{"formula": "nickel tellurite", "sg": "P63", "xc": "r2SCAN+U", "volume [Å³/atom]": 14.2}
{"formula": "HfMgS4Zn", "sg": "P4122", "xc": "r2SCAN+rVV10", "volume [Å³/atom]": 20.2}
{"formula": "GeW5", "sg": "P4/nmm", "xc": "DFT (r2SCAN)", "volume [Å³/atom]": 15.6}
{"formula": "BeMg3Te5Zn", "sg": "P1", "xc": "r2SCAN+rVV10", "volume [Å³/atom]": 29.9}
{"formula": "KY4Th3As6Te2", "sg": "P2/m", "xc": "DFT (r2SCAN)", "volume [Å³/atom]": 28.0}
{"formula": "Mg2RhGa", "sg": "P63/mmc", "xc": "r2SCAN+rVV10", "volume [Å³/atom]": 17.3}
{"formula": "B12Ni11Pt2", "sg": "C2/m", "xc": "DFT (r2SCAN)", "volume [Å³/atom]": 8.5}
{"formula": "Sc5GeTa18S36", "sg": "P312", "xc": "r2SCAN+rVV10", "volume [Å³/atom]": 18.6}